tetragonal Al2GaP3 in I-4m2, -0.8% strain applied along the [001] axis; LDA (remark: doubtful); mean electron effective mass: 0.34 electron masses
tetragonal AlGa2ScN4 in P-42m; LDA; mean electron effective mass: 0.28 electron masses
wurtzite AlN in P63mc, +4.5% biaxial strain in the (0001) plane, other dimensions held; PBEsol; mean electron effective mass: 0.26 electron masses
sphalerite (ZnS), pressurized to 9 GPa; PBEsol+D3; mean electron effective mass: 0.18 electron masses [experiment: ZnS (zincblende, F-43m) at ambient pressure: electron mass = 0.3 m_e (298 K)]